Calculated properties

At the the RPA on a reaction (on r2SCAN's orbitals) level, CoGa2 in P4/mmm shows an energy released on reaction with solid S (RPA) of 1.36 eV per S atom. According to the RPA on a reaction (on r2SCAN's orbitals), Co2FeB in Pnma, #62 has an energy released on reaction with solid S (RPA) of 0.84 eV per S atom. At the the RPA on a reaction (on r2SCAN's orbitals) level, Co7Fe in Fm-3m, #225 shows an energy released on reaction with solid S (RPA) of 0.93 eV per S atom. At the the RPA on a reaction (on r2SCAN's orbitals) level, MoGe in P2_13, #198 shows an energy released on reaction with solid S (RPA) of 1.42 eV per S atom.